Calculated properties

Crystal, Space group, Functional, Result
Mn12SiP3, "P1, #1", r2SCAN, largest spin moment within a sphere 3.39 μB
SrRh4Si4, P42/nmc, r2SCAN, plasma frequency 3.56 eV; rms Fermi velocity 4.39 ×10⁵ m/s; resistivity times mean free path 19.1 ×10⁻¹⁶ Ω m²; lowest plasma frequency 3.32 eV; highest plasma frequency 3.99 eV; resistivity times mean free path along best axis 15.2 ×10⁻¹⁶ Ω m²
La2In3SnTe6, "C2/m, #12", r2SCAN+rVV10, mean Bader basin volume (La) 23.8 Å³; mean Bader basin volume (In) 27.4 Å³; mean Bader basin volume (Sn) 27.1 Å³; mean Bader basin volume (Te) 42.4 Å³
C18H17BrN2O2, "P21, #4", HSE06, theoretical band gap 4.07 eV